Task: estimate the ωB97M-V//ωB97X-D3(BJ) result for the unimolecular decomposition SO2Br2⁻ → O + SOBr2⁻ in vacuum (remark: not checked against measurements).
Answer: reaction energy for dissociation at 0 K 4.41 eV

Q: What does LAK ΔSCF on r2SCAN geometries give for a Zn atom (neighbours O at 1.92, 1.99, 2.05 and 2.06 Å; nearest metal Ga at 2.76 Å; 2.27 Å from the defect) at interstitial H (charge +1; as a hydroxyl; nearest metals Zn at 2.3 Å, Zn at 2.3 Å, Zn at 2.5 Å, In at 2.6 Å and Ga at 2.9 Å) in InGaZnO4 in the amorphous state (remark: not checked against measurements; a learned potential made the glass; without the cell's charged background, about 0.2 eV higher per unit of positive charge)?
A: The Zn 2p core-level shift (CLS) from the mean Zn binding energy in the pristine film is 0.70 eV.

Q: What does LDA give for Ca and Ti co-doped wurtzite AlN (8.33% and 8.33% of cation sites, respectively) (fully relaxed, single Al40Ca4Ti4N48 SQS, single domain) (remark: not checked against measurements)?
A: The stress-form piezoelectric constant (e33) is 1.86 C m⁻², the stress-form piezoelectric constant (e31) is -0.62 C m⁻², the stress-form piezoelectric constant (e15) is -0.36 C m⁻² and the e31,f is -1.43 C m⁻².

Task: estimate the r²SCAN result for an O atom (bonded to 3 Al at 1.74 to 1.84 Å; 4.3 Å into the amorphous Al2O3 from the electrode's outer plane) in a stack of amorphous Al2O3 sandwiched between TaN(001) electrodes with 4.8 additional O atoms/nm² (remark: one small model of the interface; the stack has a lower, rebuilt form).
Answer: Bader partial charge q of oxygen (ground state) -1.72 e and electron accumulation on the atom upon its core ionization, counted over bands within approx. 1 eV of the Fermi level 0.00

Q: What does HSE give for a near-interface V_O at Si(001)/SiO2, interface model 2 (1.4 Å into the Si from interface 1, total charge 0, reaction: Si-Si + NH3 → Si-NH2 + H-Si) (remark: one path at one site in one model; the bonds that change differ from those named; may include a change elsewhere in the stack; not checked against measurements)?
A: The forward energy barrier is 1.31 eV, the reverse reaction barrier is 0.84 eV and the energy of the final state relative to the initial state is 0.47 eV.

Task: estimate the rev-vdW-DF2 result for cyclo[C(CH2CH3)CH2CH2CH2CH] adsorbed on Ru(10-11) (remark: this method missed its lab check).
Answer: surface binding energy of the adsorbate, Eb (negative if bound) -1.72 eV and formation energy with CH4(g) and H2(g) as reference states 4.16 eV

Task: estimate the TASK result for an N vacancy near the interface of Si3N4 on the polar faces of GaN (a-Si3N4/GaN(000-1) N-face, interface 2, 5.3 Å into the a-Si3N4, site bonded to 3 Si) (remark: one site in one model; a metastable level in HSE06; the glass itself may hold the carrier; includes a wider rearrangement of the stack; the defect moves or rebonds away from this site; the same calculation in HSE06 missed its lab check).
Answer: Et − Ev (+2/+1), GaN 0.85 eV

Q: What does LAK on r2SCAN geometries give for an In atom (bonded to 6 O; 3.39 Å from the defect) at interstitial H (charge -1; as H on metal; nearest metals Ga at 1.7 Å, In at 1.9 Å, Zn at 2.7 Å, In at 3.1 Å and Zn at 3.2 Å) in amorphous In-Ga-Zn oxide (In:Ga:Zn = 1:1:2) (remark: such values missed their lab check, which had only other elements; a learned potential made the glass; usually not the lowest form at this charge; the sign means little, as η is near 1)?
A: The ¹¹⁵In C_Q is -251 MHz.

Q: What does RPBE give for grain boundary diffusion of O along the Σ3(112)[1-10] symmetric tilt boundary of fcc Al (remark: the same calculation in r2SCAN missed its lab check)?
A: The Em of interstitial O along [1-10] is 0.38 eV and the Em of interstitial O along [11-1] is 0.90 eV.

Task: estimate the LC-ωPBE-D3(BJ)/SMD//B3LYP-D4 with no outer waters result for the aqueous equilibrium [TaO(OH)4(H2O)]⁻ + C4H6O6 ⇌ [Ta(C4H3O6)(OH)3]⁻ + 3 H2O (ligand, in any protonation state: L-tartrate) (remark: not checked against measurements, and ωB97M-V/SMD's mean absolute error on binding constants is 8.1 log units).
Answer: log_10 K (25 °C) 20.1

Task: estimate the HSE06 on r2SCAN+rVV10 geometries result for an isolated slab with 6 metal-atom layers built from bulk P42/nmc Hf0.5Zr0.5O2 in the (110) orientation (Miller indices referred to a 3.6 × 3.6 × 5.2 Å cell, alternating Hf and Zr planes, 1 HCl adsorbed per 26 Å² cell on each surface) (remark: not checked against measurements; it may have no barrier to the lower form; sensitive to the arrangement of H; only metastable).
Answer: absolute electrostatic potential energy difference between the vacuum regions on either side of the slab 0.01 eV and ionisation energy minus that of the adsorbate-free film (taken from the bulk valence band edge, mean of both sides) -0.41 eV

Task: estimate the ωB97M-V/SMD//B3LYP-D4 result for the first transition state in the aqueous cleavage of the Si-Si bond of Si(SiH3)(OH)2-SiH3 (a cluster model of silicon) by HF with HCl (3 further explicit waters, etchant at 1 mol/L, its parts already together, associative path; at this point: Si-F forms and H transfer).
Answer: Si-Si WBO (bond to leaving group) 0.88, intrinsic atomic orbital (IAO) charge on the Si center 1.11 e, net atomic charge of the leaving Si from IAO population analysis 0.25 e and WBI(Si–F, forming) 0.22